Calculated properties

## PbFCl, two-dimensional (2D) nanosheet
HSE03 results
ionisation energy: 7.92 eV

## C16Co2F24Se8 [P-1]
DFT (LDA) results
magnetization M: 0.00 μB per atom

## V3NP [I4/mcm]
mBEEF results
remark: doubtful: it includes the strain energy of another functional's geometry
enthalpy of formation: -0.83 eV per atom

## Sr4CaTe5 [R-3m]
B1WC results
theoretical E_g (direct): 3.378 eV

## Ni3Au2Zn3 [P-4m2], +0.75% uniaxial strain along [001]
DFT-r2SCAN results
volume per atom: 13.3 Å³ per atom

## Ir2Ni [P-3m1], -0.75% biaxial strain in the (11-20) plane
DFT-HSE06 results
volume per atom: 12.9 Å³ per atom

## Cr5Co [Cmmm]
DFT-r2SCAN results
remark: doubtful
DOS within ~0.2 eV of E_F: 0.523 states/eV per atom
spin polarization near E_F: 66.07 %
maximum site-projected spin moment: 2.074 Bohr magnetons

## BaAu4Sn [F-43m]
PET-OMat-S (machine-learned potential) results
volume per atom: 23.3 Å³ per atom

## VO [P-62m]
DFT-r2SCAN results
remark: doubtful: the run may have ended in a false, metastable or unconverged electronic or spin state
lattice parameter a: 4.824 Å
unit-cell edge length c: 2.902 Å

## WTi2Mo2C5 [R3m], -1.2% biaxial strain in the (0001) plane
DFT-r2SCAN results
strain component in the direction normal to (0001): 0.980 %

## CuCoP2O7 [C2]
DFT (LDA) results
remark: doubtful: it includes the strain energy of another functional's geometry
enthalpy of formation: -1.84 eV per atom

## Ca2Co2CuO5 [Amm2]
DFT-PBEsol results
remark: doubtful
volume per atom: 11.3 Å³ per atom

## Ti4CrPt3 [P4/mmm]
PET-OMat-S (machine-learned potential) results
volume per atom: 15.2 Å³ per atom

## CuCo4 [I4/m]
DFT-r2SCAN results
magnetization M: 1.44 μB per atom

## C12H7NO3 [P-1]
HISS results
theoretical E_g: 3.25 eV

## In4GaAs5 [I-4]
PET-OMat-S (machine-learned potential) results
enthalpy of formation: -0.25 eV per atom

## TaW3S5Te3 [P3m1], -2.25% biaxial strain in the (0001) plane, other dimensions held
DFT (LDA) results
DOS within ~0.4 eV of E_F: 0.235 states/eV per atom

## IrCoGe2Si2 [R-3m]
DFT-r2SCAN results
enthalpy of formation: -0.25 eV per atom

## CrB-type YGe
PET-OMAD-S (machine-learned potential) results
volume per atom: 22.0 Å³ per atom

## Mg2Cd3SeTe4 [Cm]
DFT-PBEsol results
enthalpy of formation: -0.59 eV per atom

## Ag2ZnSiS2Te2 [C2]
PBEsol+D3(BJ) results
theoretical E_g (direct): 0.758 eV

## MgCd4Zn3S8 [P3m1], -0.8% uniaxial deformation along [0001]
DFT-r2SCAN results
lattice parameter a: 4.006 Å
unit-cell edge length c: 26.18 Å
crystal density: 4.227 g cm⁻³
mean nearest-neighbor separation: 2.415 Å
d_min(Mg–first shell): 2.435 Å
maximum first-shell Mg–neighbour separation r_max: 2.437 Å

## Cr2N [P42/mnm]
DFT-HSE06 results
DOS within ~0.2 eV of E_F: 0.696 states/eV per atom

## Pb3GeSe4 [I4/mmm]
DFT-r2SCAN results
theoretical E_g: 0.38 eV